At the r2SCAN on HSE06 geometries level, the (As_N + As_N) complex in GaN (charge +1, spin 1/2, about Cs symmetry, nucleus: Ga with 3 N at 1.92 to 1.93 Å and 1 As at 2.28 Å, 2.28 Å from the atom with the most spin, mean of 2 alike) shows a ⁶⁹Ga quadrupolar coupling constant CQ of 12.1 MHz and a Voronoi spin population of the atom of 0.001 electrons.
At the DD-PBE0 on HSE06 geometries level, S on O's site next to a vacancy of O in beta-Ga2O3 (C2/m) (charge +1, spin 1/2, on the O site with 3 Ga at a mean 1.91 Å and the O site with 3 Ga at a mean 1.91 Å, about C1 symmetry, nucleus: Ga with 5 O at 1.93 to 2.09 Å and 1 S at 2.37 Å, 4.5 Å from the atom with the most spin) (remark: this charge is never the stable one) shows a ⁶⁹Ga quadrupolar coupling constant CQ of 6.77 MHz and a Voronoi spin population of the atom of 0.017 electrons.
At the r2SCAN on HSE06 geometries level, the (Li_Zn + Al_Zn) complex in ZnGaInO4 (P2/m) (Ga and Zn ordered in rows, charge +1, spin 1/2, about C1 symmetry, nucleus: Ga with 5 O at 1.87 to 2.12 Å, 1.92 Å from the atom with the most spin) (remark: the sign means little, as η is near 1) shows a ⁶⁹Ga quadrupolar coupling constant CQ of 9.98 MHz.
At the r2SCAN on HSE06 geometries level, the Ga_Zr defect in baddeleyite (ZrO2) (charge +1, spin 1, about C1 symmetry, nucleus: Ga with 5 O at 1.89 to 2.13 Å, part of the defect, 2.13 Å from the atom with the most spin) (remark: a lower, rearranged state exists) shows a ⁶⁹Ga quadrupolar coupling constant CQ of 23.6 MHz and a Voronoi spin population of the atom of -0.011 electrons.